| compound | symmetry | case | functional | remark | ¹⁴N isotropic hyperfine coupling constant [MHz] | nitrogen-14 anisotropic hyperfine parameter (A∥ − a)/2 [MHz] |
|---|---|---|---|---|---|---|
| β-Si3N4 | P63/m | interstitial Ti, charge +2, spin 1, about S6 symmetry, nucleus: N with 3 Si at 1.70 to 1.73 Å, 4.47 Å from the atom with the most spin, mean of 6 alike | r2SCAN on HSE06 geometries | in a test radical the isotropic part was over 25% off the all-electron value | 0.41 | 0.11 |